Computed values

C16H24Br2N4O2S2 in P-1 | r2SCAN+rVV10 | electron effective mass me* (13° off the b-axis) 2.6 mₑ | conduction-band effective mass 13° off the bc-plane normal 3.4 mₑ | effective mass of electrons along the ab-plane normal 39 mₑ
C16H6N4O4 in P21 | r2SCAN+rVV10 | electron effective mass along b 1.9 mₑ | a-axis electron effective mass 2.8 mₑ
magnesium carbodiimide in R-3m, #166 | r2SCAN meta-GGA | electron mass m* in the basal (ab) plane 1.1 mₑ | effective electron mass in the c direction 0.77 mₑ
MgV2Ir3Sb3 in Cc | r2SCAN meta-GGA | electron effective mass at 16° from c* 0.88 mₑ | electron effective mass along b 1.0 mₑ | effective electron mass at 16° to the a direction 1.4 mₑ